Calculated properties

4H-silicon carbide, Mg atom occupying a Si lattice site next to the H interstitial, 4H polytype, charge 0, spin 1/2, on the quasi-cubic site of Si, about C1 symmetry, nucleus: C with 3 Si at 1.82 to 1.84 Å and 1 Mg at 2.06 Å, 3.5 Å from the atom with the most spin; HSE; isotropic ¹³C hyperfine coupling constant: 11.6 MHz; b(¹³C) (where A∥ = a + 2b): 12.4 MHz; local spin population from Voronoi analysis: 0.118 electrons; PAW-sphere s spin population of the atom: 0.004 electrons; integrated p spin density inside the atomic PAW sphere: 0.068 electrons